Computed values

- orthorhombic germanium monoselenide, As_Ge defect: r²SCAN+rVV10 with HSE06 band edges (remark: this method missed its lab check on levels) E_ZPL (hole capture, initial charge -1) 0.82 eV, dFC (hole capture, initial charge state -1) 0.66 eV, average phonon energy for hole capture in charge state -1 6 meV, lower bound to the Huang-Rhys S factor for hole capture at a centre in charge state -1 112.2, classical hole capture barrier (q = -1) 0.01 eV